crystal	space group	case	theory	remark	result
C1 Si1	#186	W replacing Si at an edge-type threading dislocation with an a-type Burgers vector, polytype 4H, 1/3⟨11-20⟩(1-100) slip system, ξ = [0001], minimum-energy core among those found, linear defect density of 1 per 10.1 Å	r2SCAN meta-GGA	this method missed its lab check in Si; may not be converged with the cell's size; a better reconstructed core would probably bind less	defect–dislocation binding energy at midgap EF, q = 0 at the core and q = +1 in the bulk, positive for attraction 4.01 eV; Eb to the dislocation (q = +1, Eb > 0 attractive) 3.63 eV; Eb to the dislocation (q = 0, Eb > 0 attractive) 4.04 eV
Si	#227	W interstitial at the 90° Shockley partial dislocation, Burgers vector 1/6⟨112⟩, line along ⟨110⟩, glide plane (111), core structure: glide set, with the single-period reconstruction, one defect per 15.4 Å of line	r2SCAN meta-GGA	this method missed its lab check	defect–dislocation binding energy at EF = EV + 0.08 eV, positive for attraction 0.75 eV; defect–dislocation binding energy at EF = EV + 0.59 eV, positive for attraction 0.78 eV